Simulation summary

According to r²SCAN, beta-Ga2O3 [C2/m] has a computed widest band gap in the vicinity of the Fermi level of 2.600 eV and a computed energy separation between the highest filled and lowest empty states of 2.600 eV. As measured, it has a band gap of 4.9 eV (monoclinic).